Hf1 Ir1 O8 V1 W1 (Pmmm) | GGA-PBEsol | average distance between Ir and its 6 nearest neighbours: 2.024 Å